tetragonal IrCuAl₄ [P4/mmm] by WC (remark: doubtful: it includes the strain energy of another functional's geometry) → heat of formation -0.35 eV/atom
Mg3ZnO4 [R-3m], +1% uniaxial strain along [11-20], other dimensions held by DFT (PBE) → elastic strain energy 0.902 meV per atom, uniaxial stress σ (positive in tension) 2.917 GPa
Bi₂Te₃ (bismuth telluride), nanosheet by HSEsol → calculated E_g^dir 1.674 eV
rhombohedral Mo₆Cu₇ [R3̄m] by DFT (PBEsol) → electronic DOS in a window of about ±0.4 eV centered on the Fermi energy 0.823 states/eV per atom
orthorhombic HfZr₃O₈ [Pmm2], (010) biaxial strain, ε = +2% by DFT (PBE) → volume 11.8 Å³/atom
orthorhombic MgW [Cmmm] by DFT-LDA → lowest optical phonon frequency at Γ (imaginary shown as negative) 114.9 cm-1
tetragonal HfZrGe₂O₈ [I4̄m2] by MACE-MPA-0 (machine-learned potential) (remark: without LO-TO splitting) → highest phonon wavenumber at q = 0 (without LO–TO splitting) 850 cm-1
tetragonal PbBr₂ (lead(II) bromide) [P4₂/mnm], (001) biaxial strain, ε = +0.5% by DFT (PBEsol) (remark: without LO-TO splitting) → highest phonon wavenumber at q = 0 (without LO–TO splitting) 148 cm-1